Calculated properties

| Compound | System | Method | Remark | Electronic reaction energy [eV] | Reaction free energy with each gas at 1 bar (200 °C) [eV] | Reaction free energy with each gas at 1 bar (300 °C) [eV] | Reaction free energy with each gas at 1 bar (400 °C) [eV] |
|---|---|---|---|---|---|---|---|
| deposition of solid W from gaseous WF6 and Al(CH3)3 by WF6 + 6 Al(CH3)3 → W + 6 Al(CH3)2F + 3 C2H6, with all other species gaseous | - | rev-vdW-DF2 | this method missed its lab check, putting depositions too far uphill | -7.73 | -8.52 | -8.73 | -8.93 |
| reaction Ru(CH2CHCHCH2)(PhEt)(g) + 6 N2H4(g) → Ru(s) + 12 HCN(g) + 14 H2(g) | PhEt: ethylbenzene | r2SCAN+rVV10//rev-vdW-DF2 | this method missed its lab check, putting depositions too far uphill | 16.12 | -0.47 | -3.13 | -5.83 |
| net deposition reaction MoI4 (g) + 4 SiH4 (g) -> MoSi2 (s) + 2 SiI2 (g) + 8 H2 (g) | - | r2SCAN+rVV10//rev-vdW-DF2 | this method missed its lab check, putting depositions too far uphill | -0.12 | -3.09 | -3.64 | -4.21 |
| reaction NiCp(NO)(g) + 5 HCOOH(g) → Ni(s) + 10 CO(g) + 15/2 H2(g) + NO(g) | - | RPBE//rev-vdW-DF2 | this method missed its lab check, putting depositions too far uphill | 11.00 | 0.63 | -1.11 | -2.86 |
| reaction Pt(MeCp)(CH3)3(g) + 9 (CH3)2NNH2(g) → Pt(s) + 9 CH3NCH2(g) + 9 HCN(g) + 17 H2(g) | - | optB88-vdW//rev-vdW-DF2 | this method missed its lab check, putting depositions too far uphill | 15.17 | -6.42 | -9.93 | -13.50 |
| the reaction 4 TiCpCl3(g) + SiHCl3(g) + H2(g) → TiSi(s) + 3 TiCl4(g) + 10 C2H2(g) + 3 HCl(g) | - | RPBE//rev-vdW-DF2 | this method missed its lab check, putting depositions too far uphill | 23.63 | 14.79 | 13.16 | 11.52 |
| reaction Zr(N(CH3)2)3Cp(g) + 5/2 [AlCl3]2(g) + 15/2 H2(g) → ZrAl3(s) + 2 AlHCl2(g) + 3 CH3NCH2(g) + 5/2 C2H4(g) + 11 HCl(g) | - | rev-vdW-DF2 | this method missed its lab check, putting depositions too far uphill | 18.91 | 12.68 | 11.44 | 10.22 |